monoclinic NaLi$_4$ReO$_6$ (C2) by PBE0 (remark: doubtful: it includes the strain energy of another functional's geometry) -> enthalpy of mixing ΔH$_{mix}$ from the C2/m end members Na$_5$ReO$_6$ and Li$_5$ReO$_6$ 19.84 meV per atom